Computed values

Crystal, Symmetry, Theory, Remark, Result
Co₃RhRu₂, "Pmm2, orthorhombic", SCAN, doubtful: it includes the strain energy of another functional's geometry, heat of formation 0.1 eV per atom
CuRuSr₂Zn₆, "C2/m, monoclinic", HSE12s, -, atomic volume 21 A^3/atom